hybrid DFT (HSE06) gives monoclinic (P21/c) ZrO2 with Ta on 6.25% of the cation sites and N on 3.12% of the anion sites (stress-free, one quasi-random Zr30Ta2O62N2 cell) (remark: not checked against measurements) a theoretical bandgap energy (counting any defect levels) of 4.77 eV.
r2SCAN on r2SCAN+rVV10 geometries gives a free-standing (112) film of 6 cation layers cut from anatase (I41/amd) TiO2 (with 1 × (O replaced by 2 Cl) on each face per 29 Å² cell) (remark: not checked against measurements; these methods wrongly put other TiO2 phases below rutile) an energy relative to the bulk rutile (P42/mnm) phase and free HCl and H2O at 0 K of 133.7 meV per cation and an energy of the bulk counterpart above bulk rutile (P42/mnm) of -42.5 meV per cation.
r2SCAN+rVV10 gives free-standing single layer of 1T-HfS2 with one adsorbed gold atom a thermodynamically stable charge state with the Fermi level at mid-gap of 1 e.
transition-state theory on rev-vdW-DF2//r2SCAN+rVV10 predicts that the reaction O-GaMe2* + H2O → O-GaMe(OH)* + CH4 (co-reactant's ligand exchange; following O-H* + GaMe3 → O-GaMe2* + CH4; the grafted Ga is bonded to two O of the surface) on a-InGaZnO4 with 6.9 OH/nm² (1.16 nm² supercell) (remark: r2SCAN+rVV10 missed its lab check on barriers; a lower path may exist; one patch of a glass that a learned potential made; other bonds change too; the barrier may be largely the molecule's release from another site) has a base-10 logarithm of the rate constant (s⁻¹) at 300 °C, with the adsorbed state as the initial state of 1.2 and a base-10 logarithm of the rate constant (s⁻¹) at 400 °C, with the adsorbed state as the initial state of 2.9.
r2SCAN+rVV10 on r2SCAN geometries predicts that an Ga atom dissolved interstitially in amorphous Al2O3 (for q = 0, averaged over cells with only the lowest-energy site of each counted) (remark: not checked against measurements; a learned potential made the glass; charge or spin leaves the guest in some cells) has a dissolution energy relative to bulk Ga of 2.29 eV and an E_sol (ref. free Ga atom) of -0.74 eV.
ωB97M-V//ωB97X-D3(BJ) gives gaseous PHCl2 (name: dichlorophosphine) a P 3p contribution to the orbital occupied by the extra electron at the optimized anion geometry of 76 %, a Cl 3p contribution to the orbital occupied by the extra electron at the optimized anion geometry of 23 % and a root-mean-square radius of the excess electron's orbital at the optimized anion geometry of 1.8 Å.
DFT (r2SCAN) predicts that the fcc Ir(111) / Mo-terminated A15 Mo3Si(001) junction (stack given from the bottom upwards, 15:4 matched surface cells, coherency strain up to 1.1%, azimuthal misorientation 14° between successive crystals' close-packed rows) (remark: an idealized interface) has a Q_Bader/A of the lower Ir of -7.8 e/nm² and a net Bader charge per area of the upper Mo3Si of 7.8 e/nm².
hybrid DFT (HSE06) gives hydrogen atom replacing selenium in a free-standing 1T-SnSe2 monolayer (remark: depends on the cell's size; such values missed their lab check) a charge-state transition level (0/-) referenced to the VBM of 1.60 eV, a charge-state transition level (0/-) under the CBM of -0.08 eV and a Fermi-level position of the 0/-1 charge-state transition, with the vacuum level as zero of -4.98 eV.
PBEsol on HSE06 geometries predicts that the Vac_Ga–Al_Ga center in GaN (charge -1, spin 1, about C1 symmetry, nucleus: Ga with 4 N at 1.92 to 1.96 Å, 1.92 Å from the atom with the most spin, the 3rd highest in isotropic coupling's size of 3 such) (remark: the isotropic part lacks core polarization) has an isotropic hyperfine parameter a(⁶⁹Ga) of -38.7 MHz and a b(⁶⁹Ga) (axial hf term, A∥ = a + 2b) of 0.64 MHz.
RPBE gives one Si adatom on TiN(111) fully covered with NH at the bulk-continuation N sites (remark: the same calculation in r2SCAN+rVV10 missed its lab check on barriers; an idealized termination) a surface migration energy by the hopping mechanism, easiest direction of 0.745 eV.
ωB97M-V//ωB97X-D3(BJ) predicts that gaseous SiF(OH) (name: fluoro(hydroxo)silicon) has a spin multiplicity of the ground state of 1.
TASK on r2SCAN geometries gives 4H-SiC (P63mc) with Te on 6.25% of the C sites (3.0×10²¹ cm⁻³) (periodic array of neutral dopants, site beside 4 Si (hexagonal), at the undoped r2SCAN lattice, site symmetry 3m, no spin-orbit coupling) (remark: not checked against measurements; another form is close in energy, and other methods may prefer it; the valence band edge is ill-defined) a theoretical mean energy of the second-lowest impurity band in the gap (above the valence band edge) of 1.24 eV, a theoretical bottom of the second-lowest impurity band in the gap (above the valence band edge) of 0.87 eV, a theoretical top of the second-lowest impurity band in the gap (above the valence band edge) of 1.72 eV, a filling of the second-lowest impurity band in the gap of 100 %, a share on Te of the second-lowest impurity band in the gap of 20 % and a share on Te's neighbors of the second-lowest impurity band in the gap of 29 %.